Simulation summary

C14H20Se4 (P21/c) was studied in r²SCAN+rVV10, where its C 2p orbital occupancy per atom equals 3.2, its H 1s orbital occupancy per atom equals 0.7, its H 1s-band center vs. VBM (occupied states) equals -5.72 eV, its Se 4p orbital occupancy per atom equals 4.0 and its Se 4p-band center vs. VBM (occupied states) equals -3.34 eV. Tl<sub>2</sub>Cr<sub>2</sub>GeTe<sub>6</sub> (C2/m) was studied in r²SCAN+rVV10, where its Tl 6s orbital occupancy per atom equals 1.8, its centre of gravity of the occupied Tl 6s states with respect to the Fermi energy equals -5.17 eV, its Tl 6p orbital occupancy per atom equals 1.2, its Cr 3d orbital occupancy per atom equals 4.9, its centre of gravity of the occupied Cr 3d states with respect to the Fermi energy equals -2.07 eV and its Ge 4s orbital occupancy per atom equals 1.7. SrSnB<sub>2</sub>S<sub>6</sub> (R-3) was studied in r2SCAN meta-GGA, where its Sn 5s orbital occupancy per atom equals 1.2, its Sn 5s-band center vs. VBM (occupied states) equals -7.77 eV, its Sn 5p orbital occupancy per atom equals 1.9, its B 2p orbital occupancy per atom equals 2.3, its S 3p orbital occupancy per atom equals 4.6 and its S 3p-band center vs. VBM (occupied states) equals -2.25 eV. Within r2SCAN meta-GGA, AlW<sub>4</sub>S<sub>8</sub> (F-43m) is found to have an Al 3p orbital occupancy per atom of 1.6, a W 5d orbital occupancy per atom of 4.9, a centre of gravity of the occupied W 5d states with respect to the Fermi energy of -3.26 eV, a S 3p orbital occupancy per atom of 4.5 and a centre of gravity of the occupied S 3p states with respect to the Fermi energy of -4.34 eV. Within r2SCAN meta-GGA, Nd<sub>2</sub>Zn<sub>5</sub>Sn (Cmcm) is found to have a Nd 5d orbital occupancy per atom of 2.7, a centre of gravity of the occupied Nd 5d states with respect to the Fermi energy of -1.98 eV, a Zn 3d orbital occupancy per atom of 10, a centre of gravity of the occupied Zn 3d states with respect to the Fermi energy of -7.35 eV, a Sn 5s orbital occupancy per atom of 1.5 and a centre of gravity of the occupied Sn 5s states with respect to the Fermi energy of -7.59 eV. Within r2SCAN meta-GGA, Ca<sub>2</sub>MgRh<sub>4</sub>Ge<sub>3</sub> (P-4m2) is found to have a Rh 4d orbital occupancy per atom of 8.6, a centre of gravity of the occupied Rh 4d states with respect to the Fermi energy of -2.64 eV, a Ge 4s orbital occupancy per atom of 1.5, a centre of gravity of the occupied Ge 4s states with respect to the Fermi energy of -9.29 eV, a Ge 4p orbital occupancy per atom of 3.0 and a centre of gravity of the occupied Ge 4p states with respect to the Fermi energy of -3.57 eV. Within r²SCAN+U+rVV10, ZnFe<sub>2</sub>Cl<sub>8</sub> (C2/m) is found to have a Zn 3d orbital occupancy per atom of 10, a Zn 3d-band center vs. VBM (occupied states) of -5.12 eV, a Fe 3d orbital occupancy per atom of 5.8, a Fe 3d-band center vs. VBM (occupied states) of -5.23 eV, a Cl 3p orbital occupancy per atom of 5.5 and a Cl 3p-band center vs. VBM (occupied states) of -1.54 eV. Y3Ni3Ga (Cmcm) was studied in r2SCAN meta-GGA, where its Ga 4p orbital occupancy per atom equals 2.6 and its centre of gravity of the occupied Ga 4p states with respect to the Fermi energy equals -2.63 eV. Within r2SCAN meta-GGA, BaLaMg<sub>2</sub> (Pmm2) is found to have a Ba 5p orbital occupancy per atom of 6.0, a centre of gravity of the occupied Ba 5p states with respect to the Fermi energy of -14.06 eV, a La 5d orbital occupancy per atom of 2.9, a centre of gravity of the occupied La 5d states with respect to the Fermi energy of -1.05 eV, a La 4f orbital occupancy per atom of 0.1 and a centre of gravity of the occupied La 4f states with respect to the Fermi energy of -0.54 eV. CoNi<sub>14</sub>Al (Amm2) was studied in r2SCAN meta-GGA, where its Co 3d orbital occupancy per atom equals 7.8, its centre of gravity of the occupied Co 3d states with respect to the Fermi energy equals -2.71 eV, its Ni 3d orbital occupancy per atom equals 8.8, its centre of gravity of the occupied Ni 3d states with respect to the Fermi energy equals -2.31 eV, its Al 3p orbital occupancy per atom equals 2.6 and its centre of gravity of the occupied Al 3p states with respect to the Fermi energy equals -4.51 eV. Within r²SCAN+rVV10, AuGaSe<sub>2</sub> (Cc) is found to have an Au 5d orbital occupancy per atom of 9.6, an Au 5d-band center vs. VBM (occupied states) of -3.36 eV, a Ga 4s orbital occupancy per atom of 1.1, a Ga 4s-band center vs. VBM (occupied states) of -7.52 eV, a Ga 4p orbital occupancy per atom of 1.8 and a Se 4p orbital occupancy per atom of 4.4. Rh<sub>2</sub>IrSn<sub>4</sub> (C2/m) was studied in r2SCAN meta-GGA, where its Sn 5p orbital occupancy per atom equals 2.4 and its centre of gravity of the occupied Sn 5p states with respect to the Fermi energy equals -3.16 eV.